{"compound": "Sn2Ni2La", "space_group": "P21/m", "system": "spin-paired calculation", "method": "r2SCAN", "G [GPa]": 29, "modulus of elasticity [GPa]": 81}
{"compound": "NbCsO3", "space_group": "P4mm", "method": "r2SCAN+rVV10", "G [GPa]": 32.7, "modulus of elasticity [GPa]": 85.5}
{"compound": "KAg3Se2", "space_group": "C2/m", "method": "r2SCAN", "formation energy from the elements [eV/atom]": -0.50}
{"compound": "Ac4S3F2", "space_group": "R-3m", "method": "r2SCAN+rVV10", "average volume per atom [Å^3/atom]": 24.8}